Calculated properties

BaIBr (barium bromide iodide) (Pnma) by r2SCAN → calculated density 5.02 g/cm³, energy above the lowest-energy combination of other phases -41 meV/atom, cohesive energy 3.90 eV per atom; vs measured: BaIBr (Pnma): density 5.2 g/cm³ (single crystal, Eu-doped)
SrCaAg (Cmcm) by r2SCAN → calculated density 3.56 g/cm³, energy above the lowest-energy combination of other phases 17 meV/atom, cohesive energy 2.45 eV per atom, density of states at the Fermi level 0.77 per eV per atom
Mg<sub>2</sub>PtSn (F-43m) by PBE → calculated density 7.97 g/cm³, energy above the lowest-energy combination of other phases 192 meV/atom, cohesive energy 3.28 eV per atom, density of states at the Fermi level 0.362 per eV per atom
AgHg<sub>2</sub>Br<sub>5</sub> (Cm) by r²SCAN+rVV10 → calculated density 6.26 g/cm³, energy above the lowest-energy combination of other phases 36 meV/atom, cohesive energy 1.99 eV per atom
Li<sub>2</sub>MoO<sub>4</sub> (lithium orthomolybdate) (P6<sub>3</sub>) by PBE → calculated density 2.28 g/cm³, energy above the lowest-energy combination of other phases 32 meV/atom, cohesive energy 5.32 eV per atom; vs measured: Li2MoO4 (R-3): density 3.03 g/cm³ (single crystal)
K<sub>2</sub>Co<sub>3</sub>V<sub>2</sub>O<sub>8</sub>(OH)<sub>2</sub> (C2/m) by r²SCAN+U → calculated density 3.76 g/cm³, energy above the lowest-energy combination of other phases -19 meV/atom
MgWPt<sub>8</sub> (P4/m) by PBE → calculated density 18.71 g/cm³, energy above the lowest-energy combination of other phases 70 meV/atom, cohesive energy 5.72 eV per atom, density of states at the Fermi level 1.00 per eV per atom
(NH<sub>4</sub>)<sub>2</sub>CsCr(O<sub>2</sub>)<sub>4</sub> (I-42m) by r2SCAN → calculated density 2.84 g/cm³, energy above the lowest-energy combination of other phases 487 meV/atom, cohesive energy 3.48 eV per atom
KCr<sub>3</sub>S<sub>3</sub> (P6<sub>3</sub>/m) by r2SCAN → calculated density 3.33 g/cm³, energy above the lowest-energy combination of other phases 9 meV/atom, cohesive energy 3.86 eV per atom
Li<sub>3</sub>OF (P6<sub>3</sub>/mmc) by r2SCAN → calculated density 2.10 g/cm³, energy above the lowest-energy combination of other phases 63 meV/atom, cohesive energy 4.09 eV per atom
NaZnP (P4/nmm) by r2SCAN → calculated density 3.56 g/cm³, energy above the lowest-energy combination of other phases 21 meV/atom, cohesive energy 2.51 eV per atom
VBe<sub>12</sub> (vanadium dodecaberyllide) (I4/mmm) by r²SCAN+rVV10 → calculated density 2.46 g/cm³, energy above the lowest-energy combination of other phases -13 meV/atom, cohesive energy 4.08 eV per atom, density of states at the Fermi level 0.14 per eV per atom; vs measured: density 2.35 g/cm³ (specific gravity)
KHS (potassium sulfhydrate) (P2<sub>1</sub>/m) by r2SCAN → calculated density 1.73 g/cm³, energy above the lowest-energy combination of other phases -170 meV/atom, cohesive energy 2.96 eV per atom; vs measured: KHS (B22, R-3m): density 1.71 g/cm³
CaMgF4 (C2/c) by r2SCAN → calculated density 3.18 g/cm³, energy above the lowest-energy combination of other phases 36 meV/atom, cohesive energy 5.22 eV per atom
Cs<sub>2</sub>SnTe<sub>3</sub> (C2/m) by r2SCAN → calculated density 4.29 g/cm³, energy above the lowest-energy combination of other phases -7 meV/atom, cohesive energy 2.80 eV per atom
MnTe (manganese monotelluride) (P4/nmm) by r²SCAN+rVV10 → calculated density 5.27 g/cm³, energy above the lowest-energy combination of other phases -135 meV/atom, cohesive energy 3.55 eV per atom; vs measured: MnTe (P63/mmc): cohesive energy 585 kJ/mol (heats of formation); MnTe (hexagonal, P63/mmc): density 6 g/cm³ (298 K)
LaYNiMnO<sub>6</sub> (P2<sub>1</sub>) by r2SCAN → calculated density 6.46 g/cm³, energy above the lowest-energy combination of other phases 16 meV/atom, cohesive energy 6.13 eV per atom
BaTiN2 (#122) by r2SCAN → calculated density 5.19 g/cm³, energy above the lowest-energy combination of other phases 58 meV/atom, cohesive energy 5.54 eV per atom
Li2MnO2F (C2/m) by r²SCAN+U → calculated density 3.74 g/cm³
HoAl (Pbcm) by PBE → calculated density 6.88 g/cm³, energy above the lowest-energy combination of other phases -10 meV/atom, density of states at the Fermi level 0.75 per eV per atom; vs measured: density 6.892 g/cm³ (X-ray density)
TaNiB (Pnma) by r2SCAN → calculated density 12.79 g/cm³, energy above the lowest-energy combination of other phases -29 meV/atom, cohesive energy 6.94 eV per atom, density of states at the Fermi level 0.08 per eV per atom
KBaLaTeO<sub>6</sub> (P2<sub>1</sub>) by r2SCAN → calculated density 5.66 g/cm³, energy above the lowest-energy combination of other phases -22 meV/atom, cohesive energy 5.05 eV per atom
spinel Lu<sub>2</sub>MgS<sub>4</sub> by r2SCAN → calculated density 5.09 g/cm³, energy above the lowest-energy combination of other phases -13 meV/atom, cohesive energy 5.32 eV per atom
NaCaBi (F-43m) by r²SCAN+rVV10 → calculated density 4.40 g/cm³, energy above the lowest-energy combination of other phases 27 meV/atom, cohesive energy 2.78 eV per atom